First-principles data

Task: estimate the PET-MAD-S 1.6 (machine-learned potential) result for Se (#221) (remark: doubtful: it includes the strain energy of another functional's geometry).
Answer: relative energy E_rel (reference: P3221 structure) 240.7 meV per atom

Q: What does DFT-PBE give for β-quartz GeO2 (#180)?
A: The relative energy E_rel (reference: P3221 structure) is 102.4 meV per atom.